PBEsol gives Mo on the Cr site in Cr-Pd-Ag compound CrPd$_9$Ag$_2$ (P4/mmm, no. 123) (1 in 4) (remark: not the ground state; doubtful) a density of states within about 0.4 eV of the Fermi energy of 1.080 states/eV per atom, a spin polarization ratio near the Fermi energy of 16.31 %, a net spin magnetic moment per cell of 9.077 μB and a maximum site-projected spin moment of 2.814 μB.
HSE06 gives the (11$\bar{2}$0) face of iridium boride (IrB$_3$) (P6$_3$/mmc, no. 194) (5.8 Å film) (remark: doubtful: it includes the strain energy of another functional's geometry) a surface energy γ of 1.99 J m-2.
SevenNet-l3i5 (machine-learned potential) gives I on the Te site (site 1 of 7) in ordered WS$_{0.25}$Te$_{1.75}$ (P3m1, no. 156) (1 in 28) (remark: doubtful: it includes the strain energy of another functional's geometry) a ΔE$_{sub}$ of 0.42 eV.
GAM gives S$_3$SeSn$_4$Te$_4$ (P3m1, no. 156) a density of states within about 0.4 eV of the Fermi energy of 0.287 states/eV per atom.